compound & symmetry & system & functional & remark & result \\
\hline
Al7 N8 Sc1 & Cm & Sr substituting for Al (Sr_{Al}), ordered alloy, Wyckoff position 2a, coordinated by 4 N at an average distance of 1.91 Å & hybrid DFT (HSE06) & not checked against measurements & PL band width W(300 K) for electron capture by the 0 state 0.58 eV \\
Hf0.5Zr0.5O2:(Zn,W) in the polar Pca2₁ phase, on 3.12% and 3.12% of cation sites respectively & - & zero pressure, single Hf15Zr15ZnWO64 SQS realization, lowest switching path found with all atoms free to move independently, 32 f.u. & DFT (PBEsol) & not checked against measurements & polarization switching barrier 38.0 meV per formula unit \\
c-HfO2 (111) slab in vacuum (Fm-3m, 5 cation layers) & - & 2 O per face in a 44 Å² surface unit cell, each replaced with 2 F & one-shot HSE06 on r²SCAN+rVV10 orbitals and geometries & not checked against measurements & E_rel of the parent crystal (reference: bulk monoclinic P21/c) 238.1 meV per cation \\
H interstitial in amorphous In-Sn-Zn-O (In:Sn:Zn = 1:1:1) & - & S2 (150-atom structural model) & DFT (r2SCAN) & a learned potential made the glass; not checked against measurements & mean energy over all O sites relative to the most stable form found, charge +1 0.99 eV; standard deviation of the energy over all O sites, charge +1 0.39 eV \\
β-Si3N4 & - & Hf-Ge pair (Hf_{Si}–Ge_{Si}), charge -1, spin 1/2, about C1 symmetry, nucleus: Si with 4 N at 1.68 to 1.78 Å, 2.89 Å from the atom with the most spin, the higher in isotropic coupling's size of 2 such & PBEsol on HSE06 geometries & this charge is never the stable one; the isotropic part lacks core polarization & ²⁹Si isotropic hf coupling (Axx + Ayy + Azz)/3 -4.43 MHz; ²⁹Si dipolar hyperfine coupling T (A∥ = a_iso + 2T) -7.16 MHz \\
Al1 Os1 & Pm-3m & Ga diffusing by the vacancy mechanism, substitutional on the Os site, paired with an Os vacancy, chemical potentials limited by the elemental phases or spontaneous vacancy formation, competing compounds neglected & DFT (r2SCAN) & this method missed its lab check; an upper bound; diffusion in real samples may be far faster & diffusion activation energy at the equilibrium vacancy concentration under Os-rich conditions 4.27 eV; diffusion activation energy at the equilibrium vacancy concentration under Al-rich conditions 3.39 eV \\
Ru(CH3)Cp(CO)2 adsorbed on Ru(0001) precovered with 7.5 CO per nm² & - & slab cell with a surface area of 1.59 nm² & rev-vdW-DF2 & - & adsorbate net charge from Bader charge analysis -0.51 e; ΔWF on adsorption -0.76 eV; highest-frequency harmonic mode of the adsorbate 3166 cm^-1 \\
clean α-Al2O3(0001) & - & Cl atom (in Cl2Si; bonded to Si, and to Al of the surface; Cl-Si 2.17 Å, Cl-surface Al 2.39 Å) of the adsorbed product of the step SiCl3* → SiCl2* + Cl* (earlier: Si2Cl6 dissociates at its bond to SiCl3; SiCl3 = trichlorosilyl), coverage = 0.73/nm2 & r²SCAN ΔSCF on r²SCAN+rVV10 geometries & not checked against measurements; the product may have lower forms & Cl 2p3/2 binding energy minus that of Cl bonded to Si in gaseous Si2Cl6 -0.50 eV; initial-state term of ΔEB(Cl 2p3/2) relative to Cl attached to Si in Si2Cl6 gas 0.65 eV; final-state contribution to the Cl 2p3/2 core-level shift relative to Cl bonded to Si in gas-phase Si2Cl6 -1.15 eV \\
In-Zn-O in the amorphous phase (In:Zn at. ratio 2:1) & - & In atom (bonded to 6 O; 3.76 Å from the defect) at an O vacancy (charge 0; the missing O was bonded to 3 In; nearest metals In at 1.7 Å, In at 2.3 Å, In at 2.5 Å, In at 3.0 Å and In at 3.2 Å) & LAK on r²SCAN geometries & such values missed their lab check, which had only other elements; a learned potential made the glass; the structure isn't a minimum in HSE06 & ¹¹⁵In quadrupole coupling C_Q (eQV_zz/h) 138 MHz \\
unmodified gold (111) & - & ordered monolayer of the thiol C11H22S (R-SH → RS* + ½ H2, R = undec-10-enyl), 3.92 molecules per square nanometre, with 2 in the computational cell & BEEF-vdW on rev-vdW-DF2 geometries & not checked against measurements; without the metal adatoms that real thiolates bind; without the herringbone reconstruction & reaction energy per molecule relative to the uncoated surface and gas-phase molecules (negative = favorable) -0.70 eV \\
unmodified cobalt (0001) & - & ordered monolayer of the thiol C12H26S (R-SH → RS* + ½ H2, R = dodecyl), 4.76 molecules per square nanometre, with 1 in the computational cell & BEEF-vdW on rev-vdW-DF2 geometries & not checked against measurements; uncertain by about 0.2 μB & spin moment of the ferromagnetic slab after coating minus that before -0.5 μB per molecule \\
dissociation of CH3C(CH2)(CH3)N* into CH3C(CH2)CH3* and N* on the Si-terminated Mo3Si(110) surface precovered with 14.8 Si atoms/nm² & - & slab cell with a surface area of 1.35 nm² & r²SCAN+rVV10//rev-vdW-DF2 & not checked against measurements; the surface itself rearranges; an adsorbed state may be short-lived; the layer rearranges into a higher form than its reference, and a lower one may exist; the layer rearranges into a lower form than its reference; the layer has a lower arrangement that the search missed & reaction energy with each species adsorbed separately -0.42 eV \\
[CuBr(H2O)4]⁺ + Br⁻ ⇌ [CuBr2(H2O)3] + H2O in water & - & - & ωB97M-V/SMD//B3LYP-D4 with 12 explicit outer waters & this method missed its lab check; the method's mean absolute error on like measurements is 2.5 log units & decadic logarithm of the complexation constant at 25 °C 0.5; standard Gibbs free energy of reaction at 25 °C -2.9 kJ/mol \\
Al2 Au1 & Fm-3m & S interstitial (S_{i}), ground-state site, S displaces host Au from its site, 4-fold Al coordination, ejected Au off the lattice, S supplied by H2S, H2 released & RPBE on rescaled r²SCAN geometries & not checked against measurements; the lowest interstitial has a host atom off its site, which may take a high barrier to reach; in the undisturbed crystal it would dissolve less, bind to vacancies more strongly and perhaps move faster & E_sol (no ZPE) 2.16 eV; E_sol incl. r2SCAN ZPE 2.06 eV \\
Pd1 Si1 & Pnma & freestanding 1.68-nm-thick (100)-oriented thin film, [001] transport at 300 K, 24 atomic layers, two Si-terminated surfaces with an as-cut outer Si–Pd interlayer distance of 0.97 Å & PBEsol on rescaled r²SCAN geometries & not checked against measurements & G_ball/W 8.05 G₀/nm; Sharvin conductance per unit area 0.374 ×10¹⁵ S/m²; ballistic conductance per unit area relative to bulk 0.808; conductivity normalised by its bulk value at the same constant τ 0.478 \\
Cu(iPr-amd) adsorbed on Al-terminated θ-CuAl2(001) precovered with 16.4 H per nm² & - & 1.83 nm² cell, iPr-amd: N,N'-diisopropylacetamidinate & r²SCAN+rVV10//rev-vdW-DF2 & the same calculation in rev-vdW-DF2 missed its lab check on clean surfaces; the surface itself rearranges; the layer rearranges into a higher form than its reference, and a lower one may exist; may include a further rebuilding of the surface & adsorption energy E_ads (negative = bound) -4.48 eV; ΔE_ads relative to the clean surface (positive = weaker adsorption) 0.19 eV \\
one CO molecule on free-standing graphene with a six-atom pore (one ring) & - & physically adsorbed & HSE06-D3(BJ) on r²SCAN+rVV10 geometries & the molecule can also react with the sheet & magnitude of the largest atomic moment opposing the main one, in its PAW sphere 0.58 μB; largest local magnetic moment (magnitude, within the PAW sphere) 0.58 μB \\
Na-B co-doped wurtzite ZnO with 16.7% Na and 16.7% B on the cation sites & - & fully relaxed Zn32Na8B8O48 supercell, one special quasi-random structure & r²SCAN+rVV10 & - & mean Born effective charge of zinc at right angles to the c axis 2.02 e; average Born effective charge of Zn, ∥ c 2.10 e; mean Born effective charge of sodium at right angles to the c axis 1.03 e; average Born effective charge of Na, ∥ c 1.06 e; mean Born effective charge of boron at right angles to the c axis 2.22 e; average Born effective charge of B, ∥ c 2.46 e \\
amorphous Al2O3 layer on beta-Ga2O3(-201) & - & Al atom (bonded to 5 O at 1.80 to 1.90 Å; 3.4 Å from the defect's centre; 4.0 Å into the amorphous Al2O3 from the interface) at an O vacancy (charge 0; 1.9 Å into the amorphous Al2O3 from the interface) in a stack & r²SCAN ΔSCF on HSE06 geometries & atoms' shifts narrowly missed their lab check; one small model of the interface; the glass has partly ordered; the frozen core made Al's shifts 12% off in test molecules & Al 2p chemical shift relative to the same atom in the absence of the defect -0.10 eV \\
amorphous In-Ga-Zn-O (In:Ga:Zn = 2:1:3) & - & O atom (bonded to 2 In and 1 Zn at 1.89 to 2.10 Å), no defects, quench #7 & HSE06 on r²SCAN geometries & such values missed their lab check; a learned potential made the glass & C_Q(¹⁷O) 4.84 MHz \\
wurtzite GaN & P63mc & Si on Ga's site next to a vacancy of Ga, charge -1, C1 symmetry, local vibrational mode: the 5th highest of 6 found about its light atoms, in a phonon gap & DFT (r2SCAN) & its lab check passed, but had no case like this; the defect has a further local mode, which wasn't calculated & harmonic vibrational frequency 410 cm^-1; harmonic LVM frequency ω with ³⁰Si instead of ²⁸Si as the defect Si atom 404 cm^-1 \\
Al1 Sc1 & Pm-3m & freestanding 3.1-nm-thick (110)-oriented thin film, 13-layer slab at 300 K, current in the [001] direction, from site projections within atomic spheres & DFT (r2SCAN) & - & G_surf/G_total (ballistic, surface states having over 75% of their weight within 5 Å of the surface) 32 % \\
GaF3(01-12), fivefold site & - & ligand transfer F* + B(CH3)3 → CH3* + BF(CH3)2, which hands CH3 to a top Ga atom (originally bonded to 5 F), 2.01 nm² slab cell & r²SCAN+rVV10 & this method missed its lab check on barriers; a lower path may exist; a more strongly bound state lies off this path & highest overall barrier between any state and a later state, with the desorption step counted 1.16 eV \\
HCOOH* → HCO* + OH* on Mo(110) precovered with 6.2 O atoms/nm² & - & slab cell with a surface area of 1.12 nm² & RPBE//rev-vdW-DF2 & the layer rearranges into a higher form than its reference, and a lower one may exist & reaction barrier measured from the adsorbed reactant 0.31 eV; Ea,rev (from separately adsorbed products) 1.47 eV; ΔETS relative to the clean surface (gas-phase reference for both) 0.59 eV \\
uncovered, distorted (100) face of TaN in its cubic phase & - & intact adsorbed InMe3, coverage = 0.65/nm2 & r²SCAN on r²SCAN+rVV10 geometries & the thin slab distorts; the surface is metastable, as it has a lower form; at best metastable, as a reacted form is lower & post-adsorption work function φ 3.07 eV \\
amorphous-phase Ga2O3 & - & O atom (bonded to 3 Ga; 3.77 Å from the defect) at an O vacancy holding two H (charge +2; as one H on metal and a hydroxyl; the missing O was bonded to 3 Ga; nearest metals Ga at 1.8 Å, Ga at 1.8 Å, Ga at 2.3 Å, Ga at 2.9 Å and Ga at 3.3 Å) & LAK on r²SCAN geometries & such values missed their lab check; a learned potential made the glass & C_Q(¹⁷O) 4.36 MHz \\
a 3-atom Zn cluster on 4H-SiC(0001), with one H on each top Si atom & - & lowest form found, unreacted with the surface & r²SCAN+rVV10 & this method missed its lab check & energy gain per atom on clustering of isolated adatoms (positive if clustering is favorable) 0.21 eV; adatom detachment energy (one atom, final state an isolated adatom) 0.50 eV; ΔE per atom relative to bulk metal 1.38 eV; cluster binding energy per atom with respect to atoms in vacuum (> 0 if bound) 0.30 eV \\
C1 Ti1 & Fm-3m & Sb diffusing by the vacancy mechanism, substitutional on the C site, paired with a C vacancy, chemical potentials limited by the elemental phases or spontaneous vacancy formation, competing compounds neglected & optB86b-vdW on r²SCAN geometries & the same calculation in r2SCAN missed its lab check; diffusion in real samples may be far faster & diffusion activation energy at the equilibrium vacancy concentration under Ti-rich conditions 2.80 eV; diffusion activation energy at the equilibrium vacancy concentration under C-rich conditions 3.66 eV \\
Zn on Se's site in free-standing monolayer 2H-WSe2 & - & - & r²SCAN+rVV10 + SOC & such values missed their lab check & (2-/-) defect level above the top of the valence band 2.01 eV; (2-/-) defect level below the bottom of the conduction band -0.60 eV; absolute (-1/-2) transition level (vacuum level = 0) -3.08 eV \\
polar orthorhombic (Pca21) Hf0.5Zr0.5O2 with La on 6.25% of the cation sites and P on 6.25% of the cation sites & - & stress-free, one quasi-random Hf14Zr14La2P2O64 cell, uniform polarization reversal with the polar and spacer layers swapping roles & DFT (PBEsol) & not checked against measurements; the polar phase is strongly distorted; a more distorted form of the stress-free polar phase is lower & polarization switching barrier 32.1 meV per formula unit; energy difference between the reversed and initial states at fixed dopant positions 14.1 meV per formula unit; spontaneous polarization Ps (half the switched charge along c) 42.6 μC/cm² \\
interstitial H in amorphous InGaZnO4 of low density (5.53 g/cm³) & - & mean over samples & r²SCAN + transition-state theory & a learned potential made the glass; the activation energy is too high, to judge by measurements & log₁₀(D / cm² s⁻¹) in charge state +1 at 100 °C -18.2; log₁₀(D / cm² s⁻¹) in charge state +1 at 200 °C -14.8; log₁₀(D / cm² s⁻¹) in charge state +1 at 300 °C -12.5 \\
In-Ga-O in the amorphous phase (In:Ga at. ratio 3:1) & - & O atom (bonded to 3 In; 3.38 Å from the defect) at an O vacancy holding two H (charge +2; as one H on metal and a hydroxyl; the missing O was bonded to 2 In and 2 Ga; nearest metals Ga at 1.8 Å, In at 2.4 Å, Ga at 2.4 Å, In at 2.4 Å and Ga at 3.4 Å) & DFT (r2SCAN) & such values missed their lab check; a learned potential made the glass & C_Q(¹⁷O) 4.77 MHz; asymmetry ηQ of the quadrupole coupling tensor 0.44 \\